According to r²SCAN, CaAl2Si2O8 [P-4] has a magnetic moment of 0.00 μB per atom.
According to r2SCAN+U, La2FeAlO6 [#148] has a formation energy of -3.26 eV per atom.
At the r²SCAN level, Y2SbO2 [I4/mmm] shows a formation energy of -2.97 eV per atom.
At the an independent-particle absorption spectrum (r2SCAN, shifted to HSE06's gap) level, Zn2GeSe2S2 [#42] shows a birefringence at 589 nm of 0.059, a refractive index at 589 nm of 2.60 and a theoretical height of the onset of absorption above the band gap of 0.05 eV.